Si4PN3 (#12) by MS-B86bl (remark: doubtful: it includes the strain energy of another functional's geometry) => energy of mixing from SiN and SiP in the Pnnm structure 264.8 meV/atom
Si8P7N (#8) by HSE06 hybrid DFT (remark: doubtful: the cell and its end members may not have kept one structure) => energy of mixing from SiN and SiP in the Pnnm structure 79.68 meV/atom